Simulation summary

fcc Cu Σ13 (510)[001] symmetric tilt GB with S at the boundary, substituting for Cu, 3.07 solute atoms per nm² | DFT-r2SCAN | shortest S-Cu distance 2.28 Å | Bader charge of the S solute -0.78 e | expansion normal to the boundary, relative to the clean one 0.03 Å